DFT results

TlO$_{3}$Cl (11$\bar{2}$0) surface [R3m], film 8.9 angstroms in thickness / HSEsol (remark: doubtful: it includes the strain energy of another functional's geometry) / surface energy 0.13 J/m^2
YScGe2 [Pmc21], (110) surface, 9.4 Å film / optB86b-vdW (remark: doubtful: it includes the strain energy of another functional's geometry) / surface energy 1.47 J/m^2
orthorhombic CrB (100) surface, film 8.7 angstroms in thickness / HSE06 (remark: doubtful: it includes the strain energy of another functional's geometry) / surface energy 4.55 J/m^2
SrTe$_{3}$ (100) surface [P$\bar{4}$2$_{1}$m], film 7.8 angstroms in thickness / r²SCAN / surface energy 0.09 J/m^2
AuBa$_{2}$P (110) surface [Fm$\bar{3}$m], film 8.3 angstroms in thickness / HSE03 (remark: doubtful: it includes the strain energy of another functional's geometry) / surface energy 0.50 J/m^2
Ba$_{2}$GeBi$_{2}$ (010) surface [C2/m], film 4.6 angstroms in thickness / r²SCAN / surface energy 0.42 J/m^2
PtNi2Cu5 [I4/mmm], (100) surface, 9.0 Å film / BEEF-vdW (remark: doubtful: it includes the strain energy of another functional's geometry) / surface energy 1.67 J/m^2
MgPt5Pd2 [I4/mmm], (100) surface, 9.7 Å film / EAM (force field) / surface energy 1.76 J/m^2
Ni3Cu7 [C2/m], (010) surface, 7.1 Å film / r²SCAN / surface energy 2.03 J/m^2
PtMo$_{2}$Ti$_{3}$ (110) surface [P4/mmm], film 6.7 angstroms in thickness / HISS (remark: doubtful: it includes the strain energy of another functional's geometry) / surface energy 2.43 J/m^2
Fe3Ge [Fm-3m], (110) surface, 8.0 Å film / PET-OMat-S (machine-learned potential) / surface energy 1.76 J/m^2
YTi2Co3 [P4/mmm], (110) surface, 6.3 Å film / HSE06 (remark: doubtful: it includes the strain energy of another functional's geometry) / surface energy 1.89 J/m^2